Calculated properties

* In₂CuRh₄Ni (P4/mmm): r2SCAN meta-GGA resistivity–mean free path product along the worst axis 16.0 ×10⁻¹⁶ Ω m², spin polarization P of the electric current 44 %